compound  space group  system  theory  result
bismuth nickel manganese oxide (Bi$_2$NiMnO$_6$)  C2/c, no. 15  -  r2SCAN+U  G-modulus 71 GPa; Young's modulus 182 GPa
TiNb$_2$C$_2$(01$\bar{1}$8) slab  R$\bar{3}$m, no. 166  -  DFT-r2SCAN  E$_{surf}$ 2.45 J/m²
Cd$_2$Sn$_2$Sb$_3$As  C2, no. 5  iron interstitial defect  the study of a defect (r2SCAN+rVV10, against HSE06's band edges)  ΔE$_f$ of the defect at midgap under optimal growth conditions for its formation 1.89 eV; interstitial formation energy at mid-gap (elemental reference) 1.89 eV
Cu$_3$CdNi$_4$V$_{16}$O$_{48}$  C2, no. 5  -  DFT-HSE06  formation energy from the elements -2.14 eV atom⁻¹
SrMg$_7$Zn$_{24}$O$_{32}$  P1, no. 1  -  r2SCANh  formation energy from the elements -1.96 eV atom⁻¹
EuGdCuO4  I4mm  -  r2SCAN+U+rVV10  V/N 12.7 A^3/atom
AgHg$_2$InS$_4$  Cm, no. 8  -  HSE06+D3  V/N 24.4 A^3/atom
Hf$_3$Ag$_4$Ga$_4$(011) slab  Immm, no. 71  -  DFT-r2SCAN  work function 3.76 eV
Mo$_{16}$FeNi$_{31}$  Fmm2, no. 42  -  DFT-PBEsol  crystallographic density D$_x$ 9.93 g/cm³; ΔE vs. competing phases 9 meV per atom; electronic DOS g(E$_F$) 0.73 per eV per atom
K$_2$NaAlP$_2$  Ibam, no. 72  -  DFT-HSE06  total magnetic moment per atom 0.00 μB per atom
Sr$_2$LaGaO$_5$  Fmmm, no. 69  -  DFT-HSE06  calculated E$_{gap}$ 4.99 eV
NaLaPdO$_3$  P$\bar{1}$, no. 2  -  DFT-HSE06  calculated direct gap E$_g$^dir 3.47 eV
TiV$_3$Al$_2$C$_2$(0001) slab  P3m1, no. 156  -  the study of adsorption in BEEF-vdW (on RPBE's structures)  BEEF-vdW error estimate for E$_{ads}$(H) 0.08 eV; BEEF-vdW uncertainty in the adsorption energy of OH 0.30 eV; Bayesian error estimate (BEEF-vdW) for the difference in hydrogen and OH adsorption energies 0.23 eV
tin sesquioxide (Sn$_2$O$_3$)  R$\bar{3}$, no. 148  -  DFT-HSE06  calculated direct gap E$_g$^dir 3.51 eV; calculated band gap in the presence of spin-orbit coupling 3.21 eV
ordered Hg$_{0.5}$Zn$_{0.5}$O  R$\bar{3}$m, no. 166  spin-paired calculation  r2SCANh  calculated direct gap E$_g$^dir 2.07 eV; crystallographic density D$_x$ 9.24 g/cm³
Rb6HgSe4  P63mc  -  DD-RSH-CAM with spin-orbit coupling  calculated excess of the smallest direct bandgap over the fundamental bandgap at the DD-RSH-CAM level 0.00 eV
MgV3O9  C2/c  -  DFT-HSE06  calculated E$_{gap}$ 1.12 eV
Ag$_2$Ga$_2$SeS$_3$  C2, no. 5  neutral silver vacancy, at the Ag-rich extreme  DFT-r2SCAN  formation energy 0.93 eV
BaSn3O4  P-62c  temperature: 300  PET-MAD, anharmonic (SCPH), static frequency at 300 K, on a structure that the potential relaxed and DFT didn't  static frequency of the lowest-lying zone-centre optic mode at 300 K by SCPH with a machine-learning interatomic potential 61 cm-1
zirconium molybdate (ZrMo$_2$O$_8$)  P$\bar{3}$m1, no. 164  -  DFT-HSE06  calculated E$_{gap}$ 4.62 eV
SiTe2  Fdd2  -  r2SCAN+rVV10  formation energy from the elements -0.06 eV atom⁻¹
NaAcS$_2$  R$\bar{3}$m, no. 166  -  G0W0 with the Bethe-Salpeter equation (from r2SCAN)  lowest G₀W₀-BSE excitation energy at Q = 0 4.25 eV
Heusler Mn$_2$VGe  -  -  DFT-PBEsol  maximum magnetic moment on an individual atom 0.62 μ_B; magnetization 0.23 T; abs((N_↑ − N_↓)/(N_↑ + N_↓)) at E$_F$ 69 %
antimony arsenide (SbAs)  R3m, no. 160  -  DFT (LDA)  G-modulus 35 GPa; Young's modulus 87 GPa